First-principles data

- molybdenum (space group Im-3m), I_i migration: r²SCAN + harmonic transition-state theory (remark: not checked against measurements; the small cell strains the interstitial, raising its energy; the small cell strains the saddle, raising its energy; most of the impurity would be trapped at vacancies, so a measured diffusivity would be lower) log10 of the diffusivity in m²/s (100 °C) -15.3, log10 of the diffusivity in m²/s (400 °C) -12.1, log10 of the diffusivity in m²/s (800 °C) -10.5, activation energy of diffusion (Arrhenius slope at 400 °C) 0.55 eV, log10 of the diffusion prefactor D0 in m²/s (400 °C) -8.0
- amorphous InGaZnO_x (In/Ga/Zn molar ratio 1/1/2), H atom (neighbours Zn at 1.66 Å (which has 3 O), Zn at 1.81 Å (3 O); nearest O at 2.61 and 2.87 Å) at an O vacancy holding one H (charge +1; as H on metal; the missing O was bonded to 1 In and 2 Zn; nearest metals Zn at 1.9 Å, Zn at 1.9 Å, In at 2.8 Å, Ga at 3.2 Å and Ga at 3.4 Å): LAK on r²SCAN geometries (remark: such values missed their lab check, which had only other elements; a learned potential made the glass; the sign means little, as η is near 1) quadrupole coupling C_Q of ²H 0.039 MHz, field-gradient asymmetry η 0.89
- beta-gallium(III) oxide, Ni dopant on a Ga site, octahedral Ga site, +1 charge state: HSE06 hybrid DFT distance from Ni to O (the 3 nearest O) 1.88 Å, stretching force constant between Ni and O (the 3 nearest O) 7.9 eV/Å², distance from Ni to O (the 4th nearest O) 1.88 Å, stretching force constant between Ni and O (the 4th nearest O) 7.4 eV/Å², distance from Ni to O (the 5th to 6th nearest O) 1.93 Å, stretching force constant between Ni and O (the 5th to 6th nearest O) 5.0 eV/Å²
- amorphous phase of SnO2, reaction Sn-O + CH3OH → Sn-OCH3 + H-O of one molecule with one Sn-O bond, local geometry of one site selected for a low transition state: Sn–O 1.93 Å, Sn–O–Sn 141°, 5 O nearest neighbours at the attacked Sn, 2 Sn at the leaving O: r²SCAN+rVV10 (remark: this method missed its lab check on reaction energies; a learned potential made the glass; other bonds change too; the search is unsure in glasses with a metal; the attacked bond doesn't fully break) reaction energy (from the free gas and the empty glass, negative if favourable) 0.61 eV
- amorphous Ga-Zn oxide (Ga:Zn = 5:1), O atom (bonded to 3 Ga; 2.71 Å from the defect) at an O vacancy with one H 2.1 Å away (charge -1; as H on metal; the missing O was bonded to 3 Ga; the metals nearest to the vacant site are Ga at 1.5 Å, Ga at 1.6 Å, Ga at 2.1 Å, Ga at 3.2 Å and Zn at 3.3 Å): LAK on r²SCAN geometries (remark: such values missed their lab check; a learned potential made the glass; metals trap two of the electrons) quadrupole coupling C_Q of ¹⁷O 4.74 MHz
- amorphous InGaZnO_x (In/Ga/Zn molar ratio 1/2/1), In atom (bonded to 6 O; to 7 O without the defect; 2.39 Å from the defect) at an O vacancy (charge +2; the missing O was bonded to 1 In and 2 Ga; nearest metals In at 2.4 Å, Ga at 2.4 Å, Zn at 2.7 Å, Zn at 2.8 Å and Zn at 3.0 Å): HSE06 on r²SCAN geometries (remark: such values missed their lab check, which had only other elements; a learned potential made the glass) quadrupole coupling C_Q of ¹¹⁵In -198 MHz
- the reaction Al(CH3CH(CH2)CH3)3F* → Al(CH3CH(CH2)CH3)2F* + CH3CH(CH2)CH3* on Al/Ru-terminated RuAl(110): optB88-vdW//rev-vdW-DF2 (remark: this method puts whole depositions too far uphill) reaction energy (each species adsorbed separately) -0.83 eV
- baddeleyite-type hafnia, pair made of a Ba dopant on a Hf site and a Li interstitial defect, most stable geometry for each charge state: r2SCAN meta-GGA (remark: not checked against measurements) relaxation volume (charge -1, Fermi level at the valence band top) 26.7 Å³, relaxation volume (charge -1, Fermi level at the conduction band bottom) 25.8 Å³, slope of the formation energy with tensile biaxial strain in the (001) plane (charge -1, Fermi level at the valence band top) -393 meV/%, slope of the formation energy with tensile strain under uniaxial stress along [100] (charge -1, Fermi level at the valence band top) -188 meV/%
- single Ge-for-Ti substitution 1.3 Å deep in the Si-terminated C49-TiSi2(021) slab, a < c < b, Ge relaxes to an off-lattice position: rev-vdW-DF2 (remark: this method missed its lab check on pure metals; the real surface would probably be partly covered by its own adatoms; a host atom moved far off its site) substitution energy (Ge taken from solid Ge, Ti returned to solid Ti) 2.55 eV
- niobium phosphide (space group I4_1md), NbAs-type phase, stretched in the [001] direction under uniaxial stress conditions: r2SCAN meta-GGA true tensile stress (at 1% tensile strain) 2.16 GPa, true tensile stress (at 2.5% tensile strain) 5.21 GPa, true tensile stress (at 5% tensile strain) 9.94 GPa, true tensile stress (at 7.5% tensile strain) 14.1 GPa, true tensile stress (at 10% tensile strain) 17.9 GPa, true tensile stress (at 12.5% tensile strain) 21.5 GPa
- ZnTe (space group F-43m), Ni on Zn's site, net spin 2 μB at charge 0 and 1 μB at charge -1: HISS (remark: from an extrapolated curve; such barriers missed their lab check, and real ones can be far lower) classical capture barrier from the configuration-coordinate curves (hole capture at charge -1) 1.22 eV
- bare germanium (001) surface with a 2×1 reconstruction, gain peak (mostly the Ge-H stretch of GeH bonded to three Ge) in the infrared difference spectrum (after less before, reacting groups only, field normal to the surface, 20 cm-1 line width) of the step SiH3CH3(g) → SiH2CH3* + H* (at the two atoms of one dimer (bare Ge and bare Ge)), simulation cell of 2.6 nm²: r²SCAN+rVV10 (remark: the product may have lower forms) harmonic wavenumber 2040 cm-1